r²SCAN run on La₃Ir₂ [P3̄m1] finished: N(EF) = 0.68 per eV per atom
r²SCAN run on K₃Mg₂₀In₁₄ [Pm3̄m] finished: R(450 nm) = 73 %, R(550 nm) = 72 %, R(633 nm) = 67 %, R(650 nm) = 66 %